Simulation summary

crystal  space group  method  electrons per atom (filled shells, Zn 3d)  band centre from the valence band top (filled shells, Zn 3d) [eV]  electrons per atom (filled shells, P 3p)  electrons per atom (filled shells, S 3p)  band centre from the valence band top (filled shells, S 3p) [eV]
lithium zinc thiophosphate  I-4, #82  r2SCAN  10  -6.09  2.8  4.8  -2.27